We ran optB88-vdW on rev-vdW-DF2 geometries on an ordered monolayer of the phosphonic acid C11H26NO3P (R-PO(OH)2 → RPO3H* + ½ H2, R = 11-aminoundecyl) on unmodified copper (111) (remark: this kind of calculation missed its lab check) and found that its packing density with the lowest energy per molecule (out of 3.64, 4.55 and 5.21) is 4.55 molecules/nm². When an ordered monolayer of the aminosilane C16H21NSi (O-H* + R-SiMe2(NMe2) → O-SiMe2R* + HNMe2, R = biphenyl-4-yl) on (0001)-oriented alpha-quartz SiO2 substrate with 9.7 geminal surface hydroxyls per nm² is calculated with BEEF-vdW on rev-vdW-DF2 geometries (remark: this kind of calculation missed its lab check; at one density or more, includes a rearrangement of the surface), the packing density with the lowest energy per molecule (out of 1.95, 2.44 and 3.25) is 1.95 molecules/nm².